Formula, Space group, Case, Functional, V/N [A^3/atom]
ZrTaS2Te2, P3m1, -3.6% uniaxial strain along [1-100], r²SCAN+D3(BJ), 24.2
Y2Se3, P-3m1, -, LDA, 24.9
In6PN2Sb3, Cm, -, PBEsol, 26.0
La2Li3AlGa4, P-4m2, -, r²SCAN, 20.2